First-principles data

trigonal ordered Al0.5Ga0.5N (space group #156), superlattice, 3/3 stacking by PBEsol -> static relative permittivity 9
A-type Y2O3 (space group P-3m1) by PBE -> static relative permittivity 22; vs measured: Y2O3 (Ia-3): static permittivity 15 (approximate value)
Al2PAs (space group R3m) by PBEsol -> static relative permittivity 11
monoclinic Cs2Na2TeS (space group #11), superlattice, 2/2 stacking by PBE -> static relative permittivity 10
orthorhombic ordered AlSb0.5As0.5 (space group #25), superlattice, 3/3 stacking by PBE (remark: doubtful) -> static relative permittivity 13